When AuInAt4 [I-4] is calculated with PET-MAD-S 1.6 (machine-learned potential), the average volume per atom is 42 Å³/atom.